With r2SCAN meta-GGA, we obtain for Fe1 La3 [Cmcm] a mean Bader basin volume (La) of 32.5 Å³ and a mean Bader basin volume (Fe) of 28.2 Å³.

Calculations on Al1 Cu3 [Pnma] with r2SCAN meta-GGA yield a mean Bader basin volume (Cu) of 13.6 Å³ and a mean Bader basin volume (Al) of 7.7 Å³.

With r2SCAN meta-GGA, we obtain for Cr5 Rh6 Zn1 [Immm] a mean Bader basin volume (Cr) of 10.3 Å³, a mean Bader basin volume (Rh) of 16.7 Å³ and a mean Bader basin volume (Zn) of 11.0 Å³.

Calculations on Ga2 La1 Mg2 Pd2 [R-3m] with r2SCAN meta-GGA yield a mean Bader basin volume (La) of 23.4 Å³, a mean Bader basin volume (Mg) of 6.7 Å³, a mean Bader basin volume (Pd) of 30.0 Å³ and a mean Bader basin volume (Ga) of 22.2 Å³.

Calculations on Cu2 Ni3 Pd4 [C2/m] with r2SCAN meta-GGA yield a mean Bader basin volume (Ni) of 11.1 Å³, a mean Bader basin volume (Pd) of 15.2 Å³ and a mean Bader basin volume (Cu) of 11.3 Å³.

With r2SCAN meta-GGA, we obtain for Mg4Au3As [R-3m] a mean Bader basin volume (Mg) of 5.9 Å³, a mean Bader basin volume (Au) of 29.6 Å³ and a mean Bader basin volume (As) of 32.5 Å³.

With r2SCAN meta-GGA, we obtain for HfPt4Zn2In [P4/mmm] a mean Bader basin volume (Hf) of 11.9 Å³, a mean Bader basin volume (Pt) of 20.2 Å³, a mean Bader basin volume (Zn) of 11.3 Å³ and a mean Bader basin volume (In) of 13.7 Å³.

Calculations on P3 Zn1 [Pmmn] with r2SCAN meta-GGA yield a mean Bader basin volume (Zn) of 14.3 Å³ and a mean Bader basin volume (P) of 20.0 Å³.

With r²SCAN+rVV10, we obtain for C4H14Cl4CuN2 [P21/c] a mean Bader basin volume (N) of 12.5 Å³, a mean Bader basin volume (H) of 4.6 Å³, a mean Bader basin volume (Cu) of 11.6 Å³, a mean Bader basin volume (C) of 8.1 Å³ and a mean Bader basin volume (Cl) of 28.9 Å³.

With r2SCAN meta-GGA, we obtain for Mg1 O10 Pa4 [I4/m] a mean Bader basin volume (Mg) of 5.4 Å³, a mean Bader basin volume (Pa) of 15.4 Å³ and a mean Bader basin volume (O) of 12.6 Å³.

Calculations on As1 Pt3 V12 [Pmmm] with r2SCAN meta-GGA yield a mean Bader basin volume (V) of 10.9 Å³, a mean Bader basin volume (Pt) of 22.3 Å³ and a mean Bader basin volume (As) of 19.1 Å³.

Calculations on hcp Sc [P63/mmc] with r2SCAN meta-GGA yield a mean Bader basin volume (Sc) of 23.2 Å³.